First-principles data

With DFT-LDA, we obtain for tetragonal LaB2 (I4/mmm) (at the lattice parameters of LaC2) a density of states within about 0.2 eV of the Fermi level of 0.430 states/eV per atom and a mean Fermi velocity of 6.866 10⁵ m/s.
Calculations on hexagonal YRu3Si2 (P6/mmm) (at the lattice parameters of YRu3Al2) with revPBE yield a density of states within about 0.2 eV of the Fermi level of 0.982 states/eV per atom, a spin polarisation near the Fermi level of -1.97 % and a largest spin moment on one atom of 0.084 μB.
With GGA-PBE, we obtain for tetragonal NbW3 (P4/mmm) a density of states within about 0.2 eV of the Fermi level of 0.376 states/eV per atom and a mean Fermi velocity of 8.051 10⁵ m/s.
With GGA-PBEsol, we obtain for tetragonal BaSrRuO4 (I4mm) (biaxially strained by +1% in the (001) plane) a density of states within about 0.2 eV of the Fermi level of 0.569 states/eV per atom, an energy relative to the unstrained cell of 2.662 meV/atom and a mean in-plane stress, positive in tension of 2.997 GPa.
With WC, we obtain for orthorhombic ordered In0.75Ga0.25 (Cmmm) a density of states within about 0.2 eV of the Fermi level of 0.439 states/eV per atom.
Calculations on orthorhombic NbMo3 (Cmmm) with r2SCAN meta-GGA yield a density of states within about 0.2 eV of the Fermi level of 0.475 states/eV per atom and a mean Fermi velocity of 7.085 10⁵ m/s.
With optB88-vdW, we obtain for Pd a density of states within about 0.2 eV of the Fermi level of 2.227 states/eV per atom, a mean Fermi velocity of 2.683 10⁵ m/s, a shear modulus (Hill average) of 40.12 GPa, a Young's modulus (Hill average) of 111.6 GPa, an elastic constant C11 of 195.7 GPa and an elastic constant C12 of 158.0 GPa. When it is measured, the shear modulus is 43 GPa (polycrystal, coarse-grained, fully dense), the Young's modulus is 124 GPa (fcc), the C11 is 224 GPa (fcc) and the C12 is 176 GPa (cubic, single crystal, 298 K, adiabatic).
With r2SCAN+rVV10, we obtain for trigonal Ru4Ir (P-3m1) (-1.5% [0001] uniaxial strain) a density of states within about 0.2 eV of the Fermi level of 0.754 states/eV per atom, an energy relative to the unstrained cell of 6.352 meV/atom and a uniaxial stress, positive in tension of -9.889 GPa.